Calculated properties

YSi2 in P6/mmm (+3.6% uniaxial strain along [1-100], other dimensions held) was studied in SevenNet-0 (machine-learned potential) (remark: without LO-TO splitting), where its highest optical phonon frequency at Γ equals 273 cm^-1. Within r2SCAN, SnPbSi in P3m1 is found to have an average DOS within approximately ±0.2 eV of the Fermi level of 0.133 states/eV per atom. AlBN$_2$ in P$\bar{4}$m2 was studied in SCAN, where its volume per atom equals 8.0 Å3/atom. Within r2SCAN, IrPdCuGa in F$\bar{4}$3m (-2% biaxial strain in the (001) plane) (remark: without LO-TO splitting) is found to have a highest optical phonon frequency at Γ of 222 cm^-1.